Calculated properties

Calculations on a Zn atom (bonded to 4 O at 1.88 to 2.11 Å) in a-In–Ga–Zn–O with cation ratio In:Ga:Zn = 2:3:1 (quenched, defect-free, sample ID 7) with r²SCAN with semicore states (remark: such values missed their lab check; a learned potential made the glass) yield a C_Q(⁶⁷Zn) of 25.2 MHz.
With LAK on r²SCAN geometries, we obtain for a Zn atom (bonded to 4 O; 2.33 Å from the defect) at interstitial H (charge -1; as a hydroxyl; nearest metals Zn at 2.3 Å, In at 2.4 Å, Zn at 2.5 Å, Zn at 2.6 Å and In at 3.1 Å) in amorphous indium-zinc oxide (1:2 In:Zn) (remark: such values missed their lab check; a learned potential made the glass; it may ionize in a larger cell; metals trap two of the electrons, and in HSE06 such forms are almost never as stable as charge +1; includes a lasting rearrangement of the glass) a C_Q(⁶⁷Zn) of -11.8 MHz.
Calculations on a Zn atom (bonded to 4 O; 3.44 Å from the defect) at interstitial H (charge -1; as a hydroxyl; nearest metals Zn at 2.5 Å, Zn at 2.6 Å, Zn at 2.7 Å, In at 2.9 Å and Zn at 3.2 Å) in amorphous indium-zinc oxide (1:1 In:Zn) with r2SCAN meta-GGA (remark: such values missed their lab check; a learned potential made the glass; it may ionize in a larger cell; metals trap two of the electrons, and in HSE06 such forms are almost never as stable as charge +1) yield a C_Q(⁶⁷Zn) of 14.0 MHz and an asymmetry parameter of the nuclear quadrupole interaction of 0.13.
With LAK on r²SCAN geometries, we obtain for a Zn atom (bonded to 5 O at 1.95 to 2.32 Å) in amorphous gallium-zinc oxide (1:2 Ga:Zn) (quenched, defect-free, sample ID 6) (remark: such values missed their lab check; a learned potential made the glass) a C_Q(⁶⁷Zn) of -22.9 MHz.